Simulation summary

SiBr4 on tetragonal MoSi2(112) with Si termination was studied in optB88-vdW//rev-vdW-DF2 (remark: the same calculation in rev-vdW-DF2 missed its lab check), where its adsorption energy E_ads (negative = bound) equals -0.65 eV and its reaction energy to form it from the gases HBr, SiH4 and H2 equals -3.74 eV.